{"formula": "NbCu3", "sg": "Pm-3m", "case": "at the lattice parameters of NbRu3", "xc": "DFT-LDA", "remark": "doubtful", "density of states within about 0.2 eV of the Fermi level [states/eV per atom]": 1.853, "largest spin moment on one atom [μB]": 0.000}
{"formula": "AgCu", "sg": "P4/mmm", "case": "-1.5% [110] uniaxial strain", "xc": "r2SCAN meta-GGA", "density of states within about 0.2 eV of the Fermi level [states/eV per atom]": 0.277, "mean Fermi velocity [10⁵ m/s]": 10.46, "energy relative to the unstrained cell [meV/atom]": 0.841, "uniaxial stress, positive in tension [GPa]": -1.253}